First-principles data

formula & case & theory & remark & thermodynamic transition level (0/-1) with respect to the valence band maximum of orthorhombic Hf$_{0.5}$Zr$_{0.5}$O$_2$ [eV] & transition level below conduction band of orthorhombic Hf0.5Zr0.5O2 (0/-1) [eV] & ε(0/-1) − E$_{VBM}$, a-SiO$_2$ [eV] & trap depth below the conduction band of amorphous SiO$_2$, 0/-1 transition [eV] \\
\hline
H interstitial defect in the vicinity of the orthorhombic Hf$_{0.5}$Zr$_{0.5}$O$_2$(100)/a-SiO$_2$ interface & 2.7 Å deep in the amorphous SiO$_2$ measured from interface #2, number of bonds: 1 to O for charge +1 e, 1 to Si and 1 to Zr for charge -1 e & HSE06 & one site in one model; a metastable level; its depth differs with its charge; this method missed its lab check & 2.34 & 3.22 & 2.86 & 4.61 \\